formula  symmetry  case  theory  remark  zero-field splitting D (spin-spin part only) [MHz]  size of the zero-field splitting E (spin-spin part only) [MHz]
zinc blende GaP  F-43m, cubic  sulfur–vacancy complex (SP–VGa), charge state 0, S = 1, approximately C_3v symmetry  hybrid DFT (HSE06)  such values missed their lab check; not corrected for spin contamination  873  0.00
beta-Ga2O3  -  lithium–nitrogen complex (LiGa–NO), charge +1, spin 1, on the Ga site with 4 O at a mean 1.84 Å and the O site with 3 Ga at a mean 1.91 Å, about C1 symmetry  DD-PBE0 on HSE06 geometries  such values missed their lab check; not corrected for spin contamination  40423  165
α-Al2O3  R-3c  Mg on Al's site next to N on O's site, charge 0, spin 1, about C1 symmetry  r2SCAN on HSE06 geometries  such values missed their lab check; not corrected for spin contamination  41123  582
diamond cubic Si  Fd-3m, cubic  vacancy–lithium complex (V_Si–Li_i), charge state +1, S = 1, approximately C_3v symmetry  DD-PBE0 on HSE06 geometries  such values missed their lab check; not corrected for spin contamination  1044  0.00